Simulation summary

rev-vdW-DF2 run on adsorbed SiH3SiH2 on Ru(10-15) with preadsorbed Si at 5.9 atoms/nm², slab cell with a surface area of 1.35 nm² (remark: an adsorbate has partly split) finished: nearest surface Ru distance from adsorbate Si = 2.33 Å, nearest surface Ru distance from adsorbate H = 1.70 Å, maximum Si–H bond distance in the adsorbate = 1.80 Å, Si–Si bond length in the adsorbate = 2.93 Å